First-principles data

Task: estimate the DFT-r2SCAN result for Y₂FeZn (space group P4/mmm, #123).
Answer: mean imaginary dielectric constant ε₂ due to interband transitions at wavelengths of 800 to 2500 nm 29

Task: estimate the DFT-r2SCAN result for Ca₂PtSn₂ (space group C2/m, #12).
Answer: mean imaginary dielectric constant ε₂ due to interband transitions at wavelengths of 800 to 2500 nm 18

Q: What does DFT-r2SCAN give for ScAuZnIn (space group F4̄3m, #216)?
A: The mean imaginary dielectric constant ε₂ due to interband transitions at wavelengths of 800 to 2500 nm is 23.

Q: What does DFT-r2SCAN give for V₂Ru₃Ga (space group P4/mmm, #123)?
A: The mean imaginary dielectric constant ε₂ due to interband transitions at wavelengths of 800 to 2500 nm is 26.

Task: estimate the DFT-r2SCAN result for Nb₂Be₁₇ (space group R3̄m, #166).
Answer: mean imaginary dielectric constant ε₂ due to interband transitions at wavelengths of 800 to 2500 nm 34

Q: What does DFT-r2SCAN give for ScW₃B₄ (space group Pmm2, #25)?
A: The mean imaginary dielectric constant ε₂ due to interband transitions at wavelengths of 800 to 2500 nm is 33.

Q: What does DFT-r2SCAN give for Ba₂Pd₂Pt (space group Immm, #71)?
A: The mean imaginary dielectric constant ε₂ due to interband transitions at wavelengths of 800 to 2500 nm is 25.

Q: What does DFT-r2SCAN give for Pd₂Ag₂Au₇ (space group Immm, #71)?
A: The mean imaginary dielectric constant ε₂ due to interband transitions at wavelengths of 800 to 2500 nm is 32.

Q: What does DFT-r2SCAN give for Yb₂PdGe₆ (space group Cmce, #64)?
A: The mean imaginary dielectric constant ε₂ due to interband transitions at wavelengths of 800 to 2500 nm is 31.

Task: estimate the DFT-r2SCAN result for HfZr₃Ir₂ (space group Pmc2₁, #26).
Answer: mean imaginary dielectric constant ε₂ due to interband transitions at wavelengths of 800 to 2500 nm 30

Task: estimate the DFT-r2SCAN result for TbScGe (space group I4/mmm, #139).
Answer: mean imaginary dielectric constant ε₂ due to interband transitions at wavelengths of 800 to 2500 nm 15

Task: estimate the DFT-r2SCAN result for YRh₆Ge₃Si (space group P6̄m2, #187).
Answer: mean imaginary dielectric constant ε₂ due to interband transitions at wavelengths of 800 to 2500 nm 34